crystal; symmetry; theory; remark; result; expt.
CdSiP2 chalcopyrite; -; DFT (PBEsol); -; "elastic constant C44 54.27 GPa; Poisson's ratio (Hill average) 0.290; longitudinal speed of sound in a polycrystal 5.831 km/s; transverse speed of sound in a polycrystal 3.171 km/s; elastic Debye temperature 382.3 K"; Debye temperature 282 K (chalcopyrite)
HfZr2CN2; I4/mmm; PET-OMAD-S (machine-learned potential); -; "elastic constant C44 114.8 GPa; Poisson's ratio (Hill average) 0.242; longitudinal speed of sound in a polycrystal 6.832 km/s; transverse speed of sound in a polycrystal 3.984 km/s; elastic Debye temperature 575.5 K"; -
CoPt2Ni2Si4; No. 156; PET-OMat-S (machine-learned potential); -; "elastic constant C44 1.56 GPa; Poisson's ratio (Hill average) 0.452"; -
ordered Ba0.5Ca0.5As; No. 187; DFT (PBEsol); -; "elastic constant C44 28.77 GPa; Poisson's ratio (Hill average) 0.263; longitudinal speed of sound in a polycrystal 4.106 km/s; transverse speed of sound in a polycrystal 2.330 km/s; elastic Debye temperature 247.2 K"; -
Ir2Co5; No. 166; MACE-MPA-0 (machine-learned potential); -; "elastic constant C44 103.2 GPa; Poisson's ratio (Hill average) 0.277; longitudinal speed of sound in a polycrystal 5.635 km/s; transverse speed of sound in a polycrystal 3.130 km/s; elastic Debye temperature 449.9 K"; -
ZrTiSi; No. 129; PET-OMAD-S (machine-learned potential); -; "elastic constant C44 70.39 GPa; Poisson's ratio (Hill average) 0.291"; -
Au4In3Sb3; P3m1; MACE-MPA-0 (machine-learned potential); -; "elastic constant C44 9.37 GPa; Poisson's ratio (Hill average) 0.436; longitudinal speed of sound in a polycrystal 2.796 km/s; transverse speed of sound in a polycrystal 0.944 km/s; elastic Debye temperature 109.2 K"; -
ScZr3Cu4; No. 123; SevenNet-0 (machine-learned potential); -; "elastic constant C44 32.98 GPa; Poisson's ratio (Hill average) 0.425; longitudinal speed of sound in a polycrystal 4.445 km/s; transverse speed of sound in a polycrystal 1.601 km/s; elastic Debye temperature 208.7 K"; -
CsInBr3; No. 148; MACE-MPA-0 (machine-learned potential); -; "elastic constant C44 7.44 GPa; Poisson's ratio (Hill average) 0.335; longitudinal speed of sound in a polycrystal 2.249 km/s; transverse speed of sound in a polycrystal 1.120 km/s; elastic Debye temperature 109.2 K"; -
Ti5CuAl4; No. 123; PET-OMat-S (machine-learned potential); -; "elastic constant C44 99.19 GPa; Poisson's ratio (Hill average) 0.287; longitudinal speed of sound in a polycrystal 6.544 km/s; transverse speed of sound in a polycrystal 3.574 km/s; elastic Debye temperature 472.5 K"; -
Cs3Rb2CuSb2; R-3m; HSE06 hybrid DFT; -; "elastic constant C44 4.09 GPa; Poisson's ratio (Hill average) 0.292; longitudinal speed of sound in a polycrystal 2.286 km/s; transverse speed of sound in a polycrystal 1.238 km/s; elastic Debye temperature 117.4 K"; -
ordered MgS0.8Se0.2; No. 139; PET-OMat-S (machine-learned potential); -; "elastic constant C44 50.58 GPa; Poisson's ratio (Hill average) 0.222; longitudinal speed of sound in a polycrystal 6.807 km/s; transverse speed of sound in a polycrystal 4.070 km/s; elastic Debye temperature 507.2 K"; -
ordered Ba0.5Sr0.375Ca0.125Te; No. 166; PET-MAD-S 1.6 (machine-learned potential); -; "elastic constant C44 26.38 GPa; highest zone-centre vibration of the computed cell 153.2 cm⁻¹; energy of mixing from BaSrTe2 and BaCaTe2 in the R-3m structure 3.249 meV/atom; Poisson's ratio (Hill average) 0.256; longitudinal speed of sound in a polycrystal 3.497 km/s; transverse speed of sound in a polycrystal 2.002 km/s"; -
CoPtCu2; No. 99; MACE-MPA-0 (machine-learned potential); -; "elastic constant C44 102.9 GPa; Poisson's ratio (Hill average) 0.308; longitudinal speed of sound in a polycrystal 4.599 km/s; transverse speed of sound in a polycrystal 2.422 km/s; elastic Debye temperature 344.3 K"; -
CsNa2Bi; P-3m1; DFT (PBEsol); -; "elastic constant C44 6.78 GPa; Poisson's ratio (Hill average) 0.236; longitudinal speed of sound in a polycrystal 2.256 km/s; transverse speed of sound in a polycrystal 1.327 km/s; elastic Debye temperature 129.9 K"; -
ordered ScTe0.5Se0.5; No. 166; PET-OMAD-S (machine-learned potential); -; "elastic constant C44 61.94 GPa; Poisson's ratio (Hill average) 0.266; longitudinal speed of sound in a polycrystal 4.882 km/s; transverse speed of sound in a polycrystal 2.758 km/s; elastic Debye temperature 326.1 K"; -
Nb4GeC2Sb; No. 187; PET-OMAD-S (machine-learned potential); -; "elastic constant C44 116.1 GPa; Poisson's ratio (Hill average) 0.292; longitudinal speed of sound in a polycrystal 5.913 km/s; transverse speed of sound in a polycrystal 3.206 km/s; elastic Debye temperature 433.6 K"; -
Al4Zr2TiO12; R-3; rigid-ion Morse (force field); -; "elastic constant C44 126.7 GPa; highest zone-centre vibration of the computed cell 889.5 cm⁻¹; energy of mixing from Al4Ti3O12 and Al4Zr3O12 in the R-3 structure 17.58 meV/atom; Poisson's ratio (Hill average) 0.286; longitudinal speed of sound in a polycrystal 9.430 km/s; transverse speed of sound in a polycrystal 5.162 km/s"; -
Ba2PdAu6Si; R-3m; SevenNet-l3i5 (machine-learned potential); -; "elastic constant C44 21.61 GPa; Poisson's ratio (Hill average) 0.398; longitudinal speed of sound in a polycrystal 2.881 km/s; transverse speed of sound in a polycrystal 1.187 km/s; elastic Debye temperature 137.0 K"; -
RuPtP; No. 216; DFT (PBEsol); -; "elastic constant C44 57.37 GPa; Poisson's ratio (Hill average) 0.334; longitudinal speed of sound in a polycrystal 5.555 km/s; transverse speed of sound in a polycrystal 2.771 km/s; elastic Debye temperature 381.9 K"; -
Ta2Nb5; R-3m; MACE-MPA-0 (machine-learned potential); -; "elastic constant C44 39.15 GPa; Poisson's ratio (Hill average) 0.431; longitudinal speed of sound in a polycrystal 4.375 km/s; transverse speed of sound in a polycrystal 1.523 km/s; elastic Debye temperature 195.5 K"; -
Ti2W2AlC3; No. 187; PET-MAD-S 1.6 (machine-learned potential); -; "elastic constant C44 133.9 GPa; Poisson's ratio (Hill average) 0.255"; -
Co2ZnAl3; No. 123; SevenNet-0 (machine-learned potential); doubtful: it relaxed to a cell whose proportions differ from the given one's by over 8%; "elastic constant C44 20.02 GPa; Poisson's ratio (Hill average) 0.380; longitudinal speed of sound in a polycrystal 5.530 km/s; transverse speed of sound in a polycrystal 2.435 km/s; elastic Debye temperature 346.9 K"; -
Sc4Ni5Zn; No. 123; PET-OMat-S (machine-learned potential); -; "elastic constant C44 52.43 GPa; Poisson's ratio (Hill average) 0.323; longitudinal speed of sound in a polycrystal 5.340 km/s; transverse speed of sound in a polycrystal 2.731 km/s; elastic Debye temperature 368.8 K"; -
Ca3Ag2Zn7; No. 166; SevenNet-0 (machine-learned potential); -; "elastic constant C44 11.10 GPa; Poisson's ratio (Hill average) 0.384; longitudinal speed of sound in a polycrystal 3.474 km/s; transverse speed of sound in a polycrystal 1.508 km/s; elastic Debye temperature 187.8 K"; -
ordered Cs0.5Rb0.5HBr2; No. 97; vdW-DF-cx; -; "elastic constant C44 3.20 GPa; highest zone-centre vibration of the computed cell 1075 cm⁻¹; Poisson's ratio (Hill average) 0.330; longitudinal speed of sound in a polycrystal 2.319 km/s; transverse speed of sound in a polycrystal 1.167 km/s; elastic Debye temperature 122.9 K"; -
Co2Sn3; No. 194; SevenNet-l3i5 (machine-learned potential); -; "elastic constant C44 38.89 GPa; Poisson's ratio (Hill average) 0.364; longitudinal speed of sound in a polycrystal 4.190 km/s; transverse speed of sound in a polycrystal 1.935 km/s; elastic Debye temperature 243.1 K"; -
Cr8Co; No. 139; SevenNet-l3i5 (machine-learned potential); -; "elastic constant C44 104.8 GPa; Poisson's ratio (Hill average) 0.348; longitudinal speed of sound in a polycrystal 6.382 km/s; transverse speed of sound in a polycrystal 3.084 km/s; elastic Debye temperature 456.6 K"; -
CaIrGa3; I4mm; PET-MAD-S 1.6 (machine-learned potential); -; "elastic constant C44 24.69 GPa; Poisson's ratio (Hill average) 0.369; longitudinal speed of sound in a polycrystal 3.605 km/s; transverse speed of sound in a polycrystal 1.645 km/s; elastic Debye temperature 205.5 K"; -
Ni7Cu2; P-62m; MACE-MPA-0 (machine-learned potential); -; "elastic constant C44 39.34 GPa; Poisson's ratio (Hill average) 0.337; longitudinal speed of sound in a polycrystal 5.415 km/s; transverse speed of sound in a polycrystal 2.687 km/s; elastic Debye temperature 402.1 K"; -
YHBrI; No. 186; PET-OMat-S+D3(BJ) (machine-learned potential); -; "elastic constant C44 8.01 GPa; Poisson's ratio (Hill average) 0.243"; -
Sc4BiTe3; No. 139; PET-OMat-S (machine-learned potential); -; "elastic constant C44 13.05 GPa; Poisson's ratio (Hill average) 0.316; longitudinal speed of sound in a polycrystal 3.939 km/s; transverse speed of sound in a polycrystal 2.044 km/s; elastic Debye temperature 229.7 K"; -